- bare tetragonal SrTiO3(001), SrO-ended, ordered monolayer of the thiol C10H5F17S (R-SH → RS* + H*, R = 1H,1H,2H,2H-perfluorodecyl, H* on a surface anion), 3.3 molecules per nm², 1 per cell: optB88-vdW on rev-vdW-DF2 geometries (remark: not checked against measurements) reaction energy per molecule relative to the uncoated surface and gas-phase molecules (negative = favorable) -2.39 eV
- a shorted capacitor of wurtzite AlN (0001) between Pt(111) electrodes, 8 cation planes thick, fcc Pt strained to fit the film, abrupt single-domain model, with 1/3 N added for each outermost cation at its top interface, polarized away from the top interface: RPBE on r2SCAN+rVV10 geometries (remark: not checked against measurements; an electrode reconstructed; an electrode reconstructed in the reference capacitor; includes any change in the interface's reconstruction) excess-N formation energy E$_{f}$ relative to the stoichiometric interface (μ$_{N}$ from N$_{2}$ at 0 K, uncorrected) 1.40 eV per N added
- reaction TiCpCl3* → TiCpCl2* + Cl* on Al-terminated Al3Ti(110) precovered with 2.9 CH3CH(CH2)CH3 per nm², slab area 1.4 × 10⁻¹⁴ cm² per cell: RPBE//rev-vdW-DF2 (remark: the program warned about an electronic state; the layer rearranges into a higher form than its reference, and a lower one may exist; the search may have missed a lower arrangement of the layer; the reactant is unbound in this method, so this means little) barrier height from the adsorbed reactant to the transition state 1.23 eV
- alpha-aluminum oxide (R$\bar{3}$c, rhombohedral), defect pair of C substituting for O and C substituting for Al, most stable configuration of each charge state: DFT-r2SCAN (remark: not checked against measurements) relaxation volume at charge -3, Fermi level at the top of the valence band 15.1 Å³, charge-state -3 relaxation volume, Fermi level pinned to the conduction band edge -8.8 Å³, dΔE_f/dε for (001) in-plane biaxial strain (positive in tension), q = -3, ε$_{F}$ = 0 at the VBM -672 meV/%, dE_f/dε for uniaxial stress ∥ [100] (ε > 0 in tension, q = -3, E$_{F}$ = E$_{VBM}$, min. over orientations) -295 meV/%, formation energy change per unit tensile strain under [100] uniaxial stress, highest value over orientations, q = -3, E$_{F}$ at the valence band maximum -158 meV/%